Computed values

4H-SiC, phosphorus–vacancy complex (P_Si–V_Si), 4H, q = 0, Cs symmetry / PBEsol at r2SCAN's lattice (remark: the ground state's spin is unsure) / average distance between the defect P atom and 2 neighboring C atoms 1.791 angstrom